DFT results

r²SCAN+rVV10 with HSE06 band edges run on cubic Sc3InN(100)/cubic KCl(100) interface (remark: this method failed a lab check: a barrier's change between two metals on one substrate) finished: n-type barrier height = 0.860 eV, p-type barrier height = 5.73 eV
r²SCAN+rVV10 run on P63/mmc MoSe2(0001) on I41/a BaWO4(101), fit 2 finished: interface separation energy = 0.291 J/m^2, smallest cross-interface atomic separation = 3.12 angstrom, dipole potential step across the interface = 0.331 eV